{"formula": "trigonal LaY2Ga6", "sg": "P-31m", "case": "Ge_{Ga} defect, 1 in 18", "xc": "DFT-LDA", "DOS within ~0.4 eV of EF [states/eV per atom]": 0.416}
{"formula": "cubic VMoMn4", "sg": "F-43m", "xc": "WC", "DOS within ~0.4 eV of EF [states/eV per atom]": 1.430}
{"formula": "cubic Ba2ZrTaO6", "sg": "Fm-3m", "xc": "DFT (PBEsol)", "DOS within ~0.4 eV of EF [states/eV per atom]": 0.187, "Hill-averaged shear modulus GH [GPa]": 92.75, "E_VRH [GPa]": 236.9, "second-order elastic constant C11 [GPa]": 350.9, "second-order elastic constant C12 [GPa]": 90.71, "second-order elastic constant C44 [GPa]": 73.76}
{"formula": "Ir8AgPtCu2", "sg": "Imm2", "xc": "DFT (PBEsol)", "DOS within ~0.4 eV of EF [states/eV per atom]": 1.211, "Hill-averaged shear modulus GH [GPa]": 102.1, "E_VRH [GPa]": 275.6, "highest Γ-point phonon frequency of the simulation cell [1/cm]": 228.1, "energy relative to the composition-weighted average of Ir4AgCu and Ir4PtCu in their Amm2 forms [meV per atom]": -0.882, "Poisson's ratio (Voigt–Reuss–Hill average)": 0.349}
{"formula": "hexagonal Ti4SnPN2", "sg": "P-6m2", "case": "Nb_{Ti} defect (site 2 of 2), 1 in 16", "xc": "HSE06 hybrid DFT", "DOS within ~0.4 eV of EF [states/eV per atom]": 0.415}
{"formula": "tetragonal Sc3Fe2Cu", "sg": "P4/mmm", "xc": "DFT (PBEsol)", "remark": "doubtful: the average over energy may be far from the value at the Fermi level itself, and can even change the other way", "DOS within ~0.4 eV of EF [states/eV per atom]": 1.057}
{"formula": "cubic Rh7Pt", "sg": "Fm-3m", "xc": "DFT (PBEsol)", "DOS within ~0.4 eV of EF [states/eV per atom]": 1.383}
{"formula": "Zr2TiNb2N5", "sg": "I4mm", "case": "O substituting for N (next to 2 Nb and 4 Zr), 1 in 25", "xc": "GAM", "DOS within ~0.4 eV of EF [states/eV per atom]": 0.357}
{"formula": "LaGe5", "sg": "Immm", "xc": "HISS", "DOS within ~0.4 eV of EF [states/eV per atom]": 0.328}
{"formula": "cubic Mn2CoGa", "sg": "F-43m", "case": "Ti_{Co} defect, 12.5% Ti", "xc": "DFT (PBEsol)", "remark": "doubtful", "DOS within ~0.4 eV of EF [states/eV per atom]": 0.684, "spin polarization around the Fermi energy [%]": 34.45, "total magnetization of the cell [μ_B]": 12.4, "largest atomic spin magnetic moment [μ_B]": 2.593}
{"formula": "orthorhombic MgPt3", "sg": "Cmmm", "case": "Li_{Mg} defect, 1 in 8", "xc": "DFT (PBEsol)", "DOS within ~0.4 eV of EF [states/eV per atom]": 0.664}
{"formula": "YPt2Al", "sg": "R-3m", "xc": "TASK", "DOS within ~0.4 eV of EF [states/eV per atom]": 0.422}
{"formula": "trigonal SrIrRhO6", "sg": "P312", "case": "neutral Sr_{i} defect, 27-atom cell", "xc": "DFT (PBEsol)", "DOS within ~0.4 eV of EF [states/eV per atom]": 0.586, "spin polarization around the Fermi energy [%]": 1.40, "total magnetization of the cell [μ_B]": 1.682, "largest atomic spin magnetic moment [μ_B]": 0.454}
{"formula": "C14 YbOs2", "case": "neutral V_{Os} defect (6-fold site), 36-atom cell", "xc": "HSE12", "DOS within ~0.4 eV of EF [states/eV per atom]": 0.790}
{"formula": "tetragonal Ti2ZnAl", "sg": "P4/mmm", "case": "neutral C_{i} defect, 32-atom cell", "xc": "WC", "remark": "doubtful: the average over energy may be far from the value at the Fermi level itself, and can even change the other way", "DOS within ~0.4 eV of EF [states/eV per atom]": 0.870}
{"formula": "γ-titanium aluminide", "xc": "SCAN+rVV10", "DOS within ~0.4 eV of EF [states/eV per atom]": 0.813}
{"formula": "PtAgBi2", "sg": "P-3m1", "xc": "GAM", "DOS within ~0.4 eV of EF [states/eV per atom]": 0.362}
{"formula": "trigonal InSnSb", "sg": "P3m1", "case": "Pb_{In} defect, 1 in 9", "xc": "optB88-vdW", "remark": "doubtful", "DOS within ~0.4 eV of EF [states/eV per atom]": 0.493}
{"formula": "Mg2LaNi9", "sg": "R-3m", "case": "neutral Ni vacancy (site 1 of 3), 36-atom cell", "xc": "HISS", "DOS within ~0.4 eV of EF [states/eV per atom]": 0.249, "spin polarization around the Fermi energy [%]": -2.90, "total magnetization of the cell [μ_B]": 10.94, "largest atomic spin magnetic moment [μ_B]": 0.817}
{"formula": "tetragonal RhAu2Zn3", "sg": "P4/mmm", "case": "neutral V_{Zn} defect (14-fold site), 24-atom cell", "xc": "DFT (PBEsol)", "DOS within ~0.4 eV of EF [states/eV per atom]": 0.300}
{"formula": "rhombohedral Sr2PdZnAl6", "sg": "R-3", "case": "Pb_{Al} defect, 1 in 24", "xc": "HSE06 hybrid DFT", "DOS within ~0.4 eV of EF [states/eV per atom]": 0.255}
{"formula": "VSi2", "sg": "P3212", "case": "Zr substituting for V, 1 in 9", "xc": "r2SCAN meta-GGA", "DOS within ~0.4 eV of EF [states/eV per atom]": 0.405}
{"formula": "tetragonal YPd5Te", "sg": "P4/mmm", "case": "Gd_{Y} defect, 1 in 4", "xc": "PBEsol+SOC", "DOS within ~0.4 eV of EF [states/eV per atom]": 0.360, "total magnetization of the cell [μ_B]": 7.015, "largest atomic spin magnetic moment [μ_B]": 6.765, "maximum absolute local orbital moment [μ_B]": 0.025}
{"formula": "tetragonal MoNi2Si2", "sg": "P4/mbm", "case": "Sb_{Si} defect, 1 in 12", "xc": "optB86b-vdW", "DOS within ~0.4 eV of EF [states/eV per atom]": 0.316}
{"formula": "tetragonal Sc3Si2", "sg": "P4/mbm", "case": "Ni_{Si} defect, 1 in 12", "xc": "HISS", "DOS within ~0.4 eV of EF [states/eV per atom]": 0.522}
{"formula": "orthorhombic LaPd4Al", "sg": "Cmmm", "case": "Hf_{La} defect, 1 in 6", "xc": "r2SCAN+SOC", "DOS within ~0.4 eV of EF [states/eV per atom]": 0.385}
{"formula": "tetragonal Y8Ge5Te", "sg": "I-4", "xc": "MGGAC", "DOS within ~0.4 eV of EF [states/eV per atom]": 0.678}
{"formula": "Ir3Si", "sg": "I4/mcm", "case": "Zn substituting for Si, 1 in 8", "xc": "HSE03", "DOS within ~0.4 eV of EF [states/eV per atom]": 0.465}
{"formula": "rhombohedral Hf2Zr5C7", "sg": "R-3m", "case": "neutral V_{C} defect (site 3 of 4), 42-atom cell", "xc": "r2SCAN+SOC", "DOS within ~0.4 eV of EF [states/eV per atom]": 0.141}
{"formula": "hexagonal SrPd3Au2", "sg": "P6/mmm", "case": "neutral Sr_{Au} defect, 36-atom cell", "xc": "HSE06 hybrid DFT", "DOS within ~0.4 eV of EF [states/eV per atom]": 0.279}
{"formula": "trigonal TaNb2SiC4", "sg": "P3m1", "case": "neutral C_{i} defect, 32-atom cell", "xc": "r2SCAN meta-GGA", "DOS within ~0.4 eV of EF [states/eV per atom]": 0.338}
{"formula": "tetragonal Pt3Al", "sg": "P4/mbm", "case": "Na_{Al} defect, 1 in 8", "xc": "BLYP", "DOS within ~0.4 eV of EF [states/eV per atom]": 0.637}